DFT results

We ran r²SCAN shifted to the HSE06 gap on tetragonal Cu2SrGeS4 [I-42m] and found that its n_o(589 nm) is 2.81 and its index of refraction along c at a wavelength of 589 nm is 2.54.
We ran r²SCAN on monoclinic SnZn2Au8 [C2/m] and found that its average Bader charge of Au is -0.28 e, its average Bader charge of Zn is 0.69 e and its average Bader charge of Sn is 0.85 e.
When CrFeNi2 [P4/mmm] is calculated with r²SCAN, the DOS at the Fermi level is 0.48 per eV per atom.
When tetragonal Pd6NiTa [I4/mmm] is calculated with r²SCAN, the ratio of absorption cross-section to particle volume for a small sphere suspended in water at wavelengths of 400 to 700 nm is 12 μm²/μm³ and the ratio of absorption cross-section to particle volume for a small sphere suspended in water at wavelengths of 700 to 1350 nm is 2.9 μm²/μm³.
When monoclinic Y2LaLi3Te6 [C2/m] is calculated with r²SCAN+rVV10, the calculated lowest direct bandgap is 1.86 eV and the calculated band gap with SOC is 1.07 eV.
We ran r²SCAN+rVV10 on rhombohedral In2RbCsI8 [R-3] and found that its enthalpy of formation is -1.02 eV/atom.
We ran r²SCAN+rVV10 on BiNi2Te3 [R-3m] and found that its PDOS(E_F) of bismuth 6s orbitals per eV per atom of Bi is 0.010, its PDOS(E_F) of bismuth 6p orbitals per eV per atom of Bi is 0.69, its PDOS(E_F) of nickel 3d orbitals per eV per atom of Ni is 0.37, its PDOS(E_F) of tellurium 5s orbitals per eV per atom of Te is 0.017 and its PDOS(E_F) of tellurium 5p orbitals per eV per atom of Te is 0.37.
We ran r²SCAN on RhAu4Zn5 [P4/mmm] and found that its shortest Rh–Zn bond length is 2.59 angstrom and its shortest Au–Zn bond length is 2.73 angstrom.